Calculated properties

r2SCAN meta-GGA gives NdIrSi3 (space group I4mm) a ħω_ph at 50% of cumulative ρ(77 K) of 14 meV.
r2SCAN meta-GGA predicts that orthorhombic Mg₂OSe (space group Pmmn, orthorhombic) (at T = 300 K) has a median heat-carrier MFP of 16 nm, a median speed of heat-carrying phonons of 3.3 km/s and a median τ_ph (heat carriers) of 5.4 ps.
r2SCAN meta-GGA predicts that monoclinic Mg₂TaN₃ (space group C2/c, monoclinic) has a centroid of the Mg-projected phonon DOS of 320 cm⁻¹, a centroid of the Ta-projected phonon DOS of 182 cm⁻¹ and a centroid of the N-projected phonon DOS of 545 cm⁻¹.
r2SCAN meta-GGA gives Dy3S2Cl5 (space group Pnma) (at 300 K) a median heat-carrier MFP of 10 nm, a median speed of heat-carrying phonons of 2.0 km/s and a median τ_ph (heat carriers) of 5.1 ps.